Simulation summary

1. BaSrCa3O5 [Cm]: r2SCAN+D3(BJ) (remark: doubtful: it includes the strain energy of another functional's geometry) mixing enthalpy with respect to C2/m BaSr$_{4}$O$_{5}$ and C2/m BaCa$_{4}$O$_{5}$ 11.78 meV atom⁻¹
2. BaCa$_{2}$O$_{5}$Sr$_{2}$ [C2/m]: SCAN+rVV10 (remark: doubtful: it includes the strain energy of another functional's geometry) mixing enthalpy with respect to C2/m BaSr$_{4}$O$_{5}$ and C2/m BaCa$_{4}$O$_{5}$ 14.96 meV atom⁻¹